transition-state theory on HSE06-D3(BJ)//r2SCAN+rVV10 gives the reaction SiH2* → SiH* + H* (decomposition of an adsorbed fragment; the group's H moves to a surface Si atom that is bonded to its site) bridging neighbouring atoms of two dimers in one row (Si and Si) on otherwise clean Si(001)-2×1, strained by +3.0% in its plane (2.51 nm² cell) (remark: r2SCAN+rVV10 missed its lab check on barriers; a bare dimer is flat rather than buckled in some state; a state with two lone dangling bonds may have a lower, spin-polarized form; on this stretched face a flat dimer may be lower; the reference surface isn't in its lowest form) a log10[k(400 °C)/s⁻¹], starting from the first state of the path of 6.0, a log10[k(600 °C)/s⁻¹], starting from the first state of the path of 7.7, a log10[k(800 °C)/s⁻¹], starting from the first state of the path of 8.8 and a log10[k(1000 °C)/s⁻¹], starting from the first state of the path of 9.5. r2SCAN+rVV10 gives polar o-Hf$_{0.5}$Zr$_{0.5}$O$_2$ with 6.25% of the cations replaced by Y and 1.56% of the O sites left vacant as compensation (biaxially strained (-1%) (111) film, single Hf$_{15}$Zr$_{15}$Y$_2$O$_{63}$ SQS, coherent polarization reversal, O-crossing path through Pbcm (cation planes traversed)) (remark: not checked against measurements) an activation barrier for ferroelectric switching of 141.9 meV per formula unit, an energy of the polarization-reversed state with respect to the starting state, for a fixed dopant arrangement of 6.5 meV per formula unit, a c-axis spontaneous polarization, half the polarization change on switching of 65.8 μC cm⁻² and a spontaneous polarization in the film thickness direction of 38.7 μC cm⁻². r2SCAN+rVV10 predicts that the reaction Si-Si + NH3 → Si-NH2 + H-Si of one molecule with one Si-Si bond in amorphous SiO_x (x = 1.5) in a supercell of composition Si$_{44}$O$_{66}$ (at one 2.42 Å bond picked for a low transition state, with the attacked Si bonded to 2 O and 2 Si, and the leaving Si to 2 O and 2 Si at angles of 101°, 105° and 125° to the bond, before the molecule comes) (remark: the glass is a bond-switching model) has a QTAIM charge of the attacked Si center of 1.68 e and an AIM charge on the departing silicon atom of 1.64 e. ωB97M-V//ωB97X-D3(BJ) predicts that the gas-phase dissociative ionization e⁻ + Mo(EtCp)(CO)(NO) → Mo(EtCp)(CO)⁺ + NO + 2 e⁻ (remark: not checked against measurements; far from the other functionals) has a minimum energy thermochemically required for the reaction at 0 K of 9.18 eV. LAK on r2SCAN geometries predicts that an In atom (neighbours O at 2.00, 2.10, 2.16, 2.17 and 2.27 Å; nearest metal Zn at 3.10 Å; 4.78 Å from the defect) at an O vacancy holding one H (charge 0; as H on metal; the missing O was bonded to 1 In and 2 Ga; nearest metals Ga at 1.9 Å, Ga at 1.9 Å, Zn at 3.0 Å, Ga at 3.1 Å and Ga at 3.2 Å) in amorphous mixed oxide of indium, gallium and zinc in the atomic proportions 1:2:1 (remark: not checked against measurements; a learned potential made the glass; the isotropic part lacks core polarization; this form is never the stable one in HSE06) has a ¹¹⁵In hyperfine tensor average (A$_{xx}$ + A$_{yy}$ + A$_{zz}$)/3 of 246 MHz, a ¹¹⁵In hyperfine interaction along the principal axis of weakest coupling of 239 MHz, an A$_{mid}$(¹¹⁵In) (hyperfine principal value of intermediate magnitude) of 239 MHz and a principal value of A(¹¹⁵In) with the largest magnitude of 261 MHz. r2SCAN+rVV10 gives the reaction GeH2* → Ge* + H2(g) (elimination from an adsorbed fragment; the group's H leaves with one of its own H atoms) bridging neighbouring atoms of two dimers in one row (Ge and Ge) on otherwise H-covered Si(001)-2×1, with its top layer of Ge (2.36 nm² cell) (remark: not checked against measurements; a lower path may exist) an activation energy of 1.63 eV and an E$_a$,rev (from adsorbed products) of 1.09 eV. TASK predicts that CrB-type scandium monosilicide (Cmcm) (remark: not checked against measurements) has a Sharvin conductance per unit area through the (111) plane of 0.599 ×10¹⁵ S/m² and an orientation-averaged ballistic conductance per unit area of 0.491 ×10¹⁵ S/m². PBEsol predicts that the [010] step on the (100) surface of rhodium (Fm$\bar{3}$m) (single-layer height, without reconstruction) (remark: not checked against measurements; not resolved from the numerical error) has a step interaction parameter A (E$_{int}$/L = A/w² for step length L and terrace width w) of 116 meV Å.